First-principles data

Si/C co-substituted zinc-blende Al₀.₆₇Sc₀.₃₃N with cation-site Si and anion-site C fractions of 2.08% and 2.08% respectively (0 GPa, Al₃₁Sc₁₆SiCN₄₇ quasirandom supercell, single configuration) was studied in PBEsol (remark: the same calculation in HSE06 missed its lab check), where its calculated band-gap energy (counting any defect levels) equals 2.19 eV.

Within HSE06 on r2SCAN geometries, a Ga atom (bonded to 4 O; 2.52 Å from the defect) at an O vacancy holding two H (charge +2; as one H on metal and a hydroxyl; the missing O was bonded to 2 Ga and 1 Zn; nearest metals Ga at 1.9 Å, Ga at 1.9 Å, Ga at 3.5 Å, Zn at 3.8 Å and Ga at 3.8 Å) in amorphous Ga-Zn mixed oxide with a molar Ga-to-Zn ratio of 1:1 (remark: such values missed their lab check; a learned potential made the glass; includes a lasting rearrangement of the glass; the sign means little, as η is near 1) is found to have a C_Q (e²qQ/h) of ⁷¹Ga of -26.3 MHz.

Within PBEsol, H in an interstitial site at the (112̄1) twin boundary of WC-structured TaN (solute coverage of one atom per 0.66 nm²) (remark: not checked against measurements) is found to have an effect of solute on work of separation, per solute atom, Rice-Wang (positive = cohesion-enhancing, negative = embrittling), without solute rearrangement to other surface sites of -1.61 eV.

Within r²SCAN, Ti on Hf's site next to interstitial N in monoclinic HfO2 (space group P21/c) (net spin 1 μB at charge -2 and 0 μB at charge -3, in a metastable form at charge -2) (remark: one charge is never the lowest (negative U); the same atoms are lower as another defect; such values missed their lab check) is found to have a lattice relaxation energy in charge state -2, starting from the relaxed structure of charge state -3 of 1.63 eV, a S (q = -2, from the q = -3 geometry) of 68, an effective harmonic phonon energy of the q = -2 potential energy curve in the -2/-3 configuration coordinate diagram of 21 meV, a lattice relaxation energy in charge state -3, starting from the relaxed structure of charge state -2 of 1.49 eV, a S (q = -3, from the q = -2 geometry) of 61 and an effective harmonic phonon energy of the q = -3 potential energy curve in the -2/-3 configuration coordinate diagram of 21 meV.

the reaction Si3H8* → SiH3SiHSiH3* + H* on Si-terminated NbSi2(10-12) precovered with 16.9 Nb per nm² (1.53 nm² cell) was studied in r2SCAN+rVV10//rev-vdW-DF2 (remark: the same calculation in rev-vdW-DF2 missed its lab check on clean surfaces' barriers; the surface itself rearranges; the layer rearranges into a lower form than its reference; the layer is metastable; only an estimate, as no saddle converged; a reactant or product has no intact minimum), where its apparent activation energy relative to the gas-phase reactant equals -2.78 eV and its transition-state energy relative to that on the clean surface, both referenced to the gas phase equals -1.31 eV.

Within HSE06 on r2SCAN geometries, an O atom (bonded to 3 In; 2.94 Å from the defect) at interstitial H (charge -1; as H on metal; nearest metals Zn at 1.6 Å, In at 1.9 Å, In at 3.0 Å, In at 3.4 Å and In at 3.5 Å) in amorphous phase of In-Ga-Zn-O with 3:1:1 cation stoichiometry (remark: such values missed their lab check; a learned potential made the glass; usually not the lowest form at this charge) is found to have a ¹⁷O QCC (C_Q) of 5.96 MHz.

the reaction SiH₃Cl* → SiH₂Cl* + H* on Si-terminated tetragonal WSi₂(112) precovered with 4.0 N(CH₃)₂ per nm² (lateral cell area: 1.24 nm²) was studied in optB88-vdW//rev-vdW-DF2 (remark: the same calculation in rev-vdW-DF2 missed its lab check on clean surfaces' barriers; the clean surface's value is doubtful; it binds differently on the clean surface), where its transition-state energy relative to that on the clean surface, both referenced to the gas phase equals 0.39 eV.

orthorhombic (oIII, Pca2_1) Hf₀.₅Zr₀.₅O₂ with 3.12% of its oxygen sites left vacant without charge compensation ((111)-oriented film at +2% biaxial strain, single Hf₁₆Zr₁₆O₆₂ special quasirandom structure) was studied in PBEsol (remark: not checked against measurements), where its calculated band-gap energy (counting any defect levels) equals 1.33 eV.

Within r2SCAN ΔSCF, an In atom (with a share of the trapped electrons; neighbours O at 2.08, 2.09 and 2.28 Å; nearest metal Zn at 2.60 Å; 2.93 Å from the defect) at interstitial H (charge -1; as a hydroxyl; nearest metals Zn at 2.4 Å, In at 2.8 Å, In at 2.9 Å, In at 3.0 Å and In at 3.1 Å) in amorphous In-Zn mixed oxide with a molar In-to-Zn ratio of 2:1 (remark: not checked against measurements; a learned potential made the glass; metals trap two of the electrons, and in HSE06 such forms are almost never as stable as charge +1; without the cell's charged background, about 0.2 eV higher per unit of positive charge) is found to have an In 3d core-level binding energy shift relative to the In average in the defect-free film of -0.16 eV.

wurtzite-structure ZnO with 2.08% cation-site occupancy by cerium and 2.08% charge-compensating metal-site vacancies (zero pressure, single Zn₄₆CeO₄₈ SQS realization, uniform (no nucleation or domain walls) switching through the layered hexagonal structure) was studied in PBEsol (remark: the same calculation in r2SCAN+rVV10 missed its lab check; real films switch at far lower fields), where its intrinsic switching field from the maximum slope of the energy path, forward equals 18.4 MV/cm and its ideal coercive field from the steepest point of the switching energy profile, backward equals 18.6 MV/cm.

The Al_Mg–Hᵢ complex in periclase (MgO) (charge +1, spin 1/2, about Cs symmetry, nucleus: O with 1 H at 1.97 Å and 6 Mg at 2.06 to 2.18 Å, 1.97 Å from the atom with the most spin) was studied in PBEsol on HSE06 geometries (remark: this charge is never the stable one), where its ¹⁷O Fermi contact term equals -64.3 MHz, its A_dip(¹⁷O) (A∥ = A_iso + 2A_dip) equals -16.1 MHz, its e²qQ/h for ¹⁷O equals -0.43 MHz and its Voronoi spin population of the atom equals 0.100 electrons.

An O atom (bonded to 2 Ga and 2 Zn; to 3 Ga without the defect; 2.67 Å from the defect) at interstitial H (charge -1; as H on metal; nearest metals Zn at 1.7 Å, Ga at 1.7 Å, Ga at 3.2 Å, Ga at 3.3 Å and Ga at 3.4 Å) in amorphous Ga-Zn mixed oxide with a molar Ga-to-Zn ratio of 2:1 was studied in r²SCAN (remark: such values missed their lab check; a learned potential made the glass; usually not the lowest form at this charge; includes a lasting rearrangement of the glass), where its ¹⁷O QCC (C_Q) equals 3.96 MHz and its electric-field-gradient (EFG) asymmetry η equals 0.30.

Within transition-state theory with Eckart tunneling on r2SCAN-D4//ωB97X-D3(BJ), the gas-phase oxidative addition MoHCp(CO)2 + H2O → MoH2Cp(OH)(CO)2 (remark: the same calculation in ωB97M-V missed its lab check on rates; may be far slower at low pressure) is found to have a log₁₀ of the rate coefficient in cm³ molecule⁻¹ s⁻¹ at 100 °C in the high-pressure limit of -15.3, a log₁₀ of the rate coefficient in cm³ molecule⁻¹ s⁻¹ at 200 °C in the high-pressure limit of -14.9, a log₁₀ of the rate coefficient in cm³ molecule⁻¹ s⁻¹ at 300 °C in the high-pressure limit of -14.7 and a log₁₀ of the rate coefficient in cm³ molecule⁻¹ s⁻¹ at 400 °C in the high-pressure limit of -14.4.

Cd impurity in HfC (space group Fm3̄m, no. 225) (chemical potentials bounded by the elemental phases or spontaneous vacancy formation, competing compounds not considered) was studied in PBEsol on r2SCAN geometries (remark: the same calculation in r2SCAN missed its lab check; this route is in doubt), where its equilibrium E_a for Hf-vacancy-assisted diffusion from the ground-state site, Hf-rich equals 11.64 eV and its equilibrium E_a for Hf-vacancy-assisted diffusion from the ground-state site, C-rich equals 8.44 eV.

Within HSE06-D3(BJ)//r2SCAN+rVV10 with a CCSD(T) cluster correction, the etch step (*Si)(*SiH)2SiH + F2(g) → (*Si)(*SiH)2SiF + HF(g) (F2 replacing H) on Si(110), with one H on each top Si atom (1.25 nm² cell) (remark: not checked against measurements; the molecule's second half may instead land elsewhere or escape) is found to have an adsorbed product complex energy with respect to the isolated reactants of -6.83 eV and an E_des of the gaseous product of 0.09 eV.

An O atom (bonded to 2 In and 1 Zn; 3.22 Å from the defect) at an O vacancy (charge 0; the missing O was bonded to 2 In and 2 Zn; nearest metals Zn at 1.5 Å, In at 1.9 Å, In at 2.0 Å, Zn at 2.9 Å and Zn at 3.5 Å) in amorphous phase of In-Ga-Zn-O with 5:1:3 cation stoichiometry was studied in HSE06 on r2SCAN geometries (remark: such values missed their lab check; a learned potential made the glass; the structure isn't a minimum in HSE06), where its ¹⁷O QCC (C_Q) equals 5.38 MHz.

an In dangling-bond defect (two In–As back bonds, one In–O) in the interfacial region of Al₂O₃ on In-terminated InAs(001) (0.7 Å into the InAs from interface 2, the lower cation-terminated (001) face of InAs against Al2O3, total charge 0, reaction: In• + NH3 → In-NH2 + H) was studied in r2SCAN + transition-state theory with a kT/h prefactor (remark: one path at one site in one model; the released atom ends up bonded, not free; more than one step, with one saddle converged; a carrier stays in the bands, so the reacting atoms have another charge; not checked against measurements), where its log10 of the ZPE-corrected forward rate constant in s⁻¹ at 125 °C equals -12.6, its log10 of the ZPE-corrected forward rate constant in s⁻¹ at 400 °C equals -1.9, its log10 k_r (s⁻¹, ZPE-corrected, T = 125 °C) equals 0.2 and its log10 k_r (s⁻¹, ZPE-corrected, T = 400 °C) equals 5.7.

wurtzite GaN with Be on 16.7% of the cation sites and Zr on 16.7% of the cation sites (stress-free, one quasi-random Ga32Be8Zr8N48 cell, uniform polarization reversal through the layered hexagonal structure) was studied in LDA (remark: not checked against measurements), where its polarization switching barrier equals 284.6 meV per formula unit, its ΔE between final and initial polarization states, E_final − E_initial, with dopants kept on their original sites equals -0.6 meV per formula unit and its spontaneous polarization P_s (half the switched charge along c) equals 124.9 μC/cm2.

Within PBEsol on rescaled r2SCAN geometries, the V_Ru–Br complex in RuAl (space group Pm3̄m, no. 221) (Br neighboring 8 Al and 6 Ru, vacancy creation included, reference states: Br₂(g) for added Br, elemental ruthenium for removed Ru) (remark: not checked against measurements) is found to have a heat of solution without zero-point correction of 3.08 eV and an E_sol incl. r2SCAN ZPE of 3.08 eV.

Within r²SCAN, an In atom (neighbours O at 2.10, 2.10, 2.12 and 2.13 Å; nearest metal Zn at 2.77 Å; 2.32 Å from the defect) with the most spin in its sphere at an O vacancy holding one H (charge 0; as H on metal; the missing O was bonded to 2 In and 1 Zn; nearest metals Zn at 1.8 Å, In at 2.2 Å, In at 2.3 Å, Zn at 2.9 Å and Ga at 3.5 Å) in amorphous phase of In-Ga-Zn-O with 2:1:2 cation stoichiometry (remark: a learned potential made the glass; it may ionize in a larger cell; this form is never the stable one in HSE06) is found to have a s-like net spin within the atom's PAW radius of 0.074 electrons, a p-projected spin density integrated over the atomic PAW sphere of 0.057 electrons and a d-orbital spin population in the atom's PAW sphere of 0.015 electrons.

Within r2SCAN with HSE06 band edges, Er on Al's site in luzonite Ga3AlAs4 (space group P-43m) (an ordered alloy, in the growth that favours it most, with chemical potentials relative to the elements of -2.62 eV for Er and -0.34 eV for Al) (remark: the defect may not keep this charge in a larger cell; the guest's 4f shell is frozen; not checked against measurements) is found to have a defect formation energy of the +1 charge state for E_F at the valence band edge of 2.77 eV and a defect formation energy of the -1 charge state for E_F at the valence band edge of 4.54 eV.

Within HISS, an O vacancy with added H and F near the interface of amorphous HfO2 on amorphous SiO2 (1.2 Å into the amorphous HfO2 from interface 1) (remark: one site in one model; not checked against measurements) is found to have a fixed-charge (q = +1) binding energy relative to free H and F atoms, positive if bound of 7.50 eV, a fixed-charge (q = 0) binding energy relative to free H and F atoms, positive if bound of 9.26 eV and a H+F co-passivation binding energy relative to one free atom of each (positive if bound), E_F = E_VBM + E_g of amorphous HfO₂ of 9.26 eV.

Cu substituting for W at the coincidence interface of tetragonal WSi2(110) with N-terminated TiN(111) (one solute atom per 0.71 nm², matched at 4:9 surface cells, rotated by 0.2°, TiN strained by 1.2% and 0.4%) was studied in r²SCAN (remark: this method missed its lab check; an idealized interface, with no sites tried inside the TiN; the fracture surfaces are metastable), where its Rice-Wang change in cleavage work per impurity atom (negative when embrittling), impurity left on the WSi₂ side of the cleaved interface equals -1.45 eV and its change in work of separation per unit area, solute on the WSi₂ fracture surface equals -0.33 J m⁻².

Within r²SCAN, the La_Hf–N_O complex in HfZrO₄ (space group Pc, no. 7) (ordered alloy, lowest-energy configuration for each charge state) (remark: not checked against measurements) is found to have a relaxation volume at charge +2, Fermi level at the top of the valence band of 17.5 Å³, an Ω_rel for q = +2 with E_F at the conduction-band minimum of 21.7 Å³, a change in formation energy per unit tensile biaxial strain in the (001) plane for charge state +2 with the Fermi level at the valence band maximum of -381 meV/% and a first derivative of the defect formation energy with respect to tensile strain, [100] uniaxial stress, q = +2, Fermi level pinned at the top of the valence band of -165 meV/%.